DFT results

At the PBEsol level, monoclinic Cs3BrI2 in #12 shows a bulk modulus K of 14 GPa.

According to r²SCAN, orthorhombic Ag2NiSi2O6 in #43 has a largest atomic spin magnetic moment of 1.680 Bohr magnetons.

According to LDA, cubic RbF in #225 (on the lattice of CsF) (remark: without LO-TO splitting) has a highest-frequency Γ mode without LO–TO splitting of 90 1/cm. In the lab, unstrained RbF (NaCl structure, Fm-3m) shows a zone-centre TO phonon of 4.862 THz (reststrahlen frequency).

According to PBEsol, hexagonal Hf3Si3N8 in #174 has a volume of 13.4 A^3/atom.

According to r²SCAN, cubic Ca2LaNbO6 in #225 (remark: doubtful: it includes the strain energy of another functional's geometry) has a formation energy of -2.95 eV per atom.

At the r²SCAN level, FePt2Ni in Cmmm (remark: doubtful: it includes the strain energy of another functional's geometry) shows a formation energy of -0.23 eV per atom.

At the r²SCAN level, tetragonal Th3Al2 in #127 (-1.5% biaxial strain in the (001) plane) (remark: without LO-TO splitting) shows a highest-frequency Γ mode without LO–TO splitting of 319 1/cm.

According to PBE, GeSi3O8 in C2/m has a mean distance d_avg of the 6 nearest atoms from the Ge site of 1.891 angstrom.

According to PBEsol, cubic Si3Ge5 in #215 has a calculated energy band gap of 0.31 eV.

At the PET-OMat-S (machine-learned potential) level, monoclinic Sc5In2N7 in #12 shows a bulk modulus K of 182 GPa.

At the revTPSS level, tetragonal SrHfN2 in #129 (at 20 GPa) shows a calculated energy band gap of 1.27 eV.

According to LDA, W2SeTe3 in P3m1 has a calculated energy band gap of 0.71 eV.